Compound & System & Functional & Remark & Standard deviation of the whole ESR pattern from In, Ga and H hyperfine splittings [mT] & Standard deviation of the whole ESR pattern from In, Ga and H hyperfine splittings (without the nucleus that adds most) [mT] & Participation ratio of the spin (as a share of a cell of about 170 atoms) \\
\hline
amorphous InGaZnO4 & O vacancy (charge +1; the missing O was bonded to 1 In, 1 Ga and 2 Zn; nearest metals Ga at 1.9 Å, Zn at 2.2 Å, Zn at 2.3 Å, In at 2.5 Å and Zn at 3.3 Å) & HSE06 on r2SCAN geometries & not checked against measurements; a learned potential made the glass; it may ionize in a larger cell; this form is never the stable one in HSE06 & 71.8 & 29.6 & 0.040 \\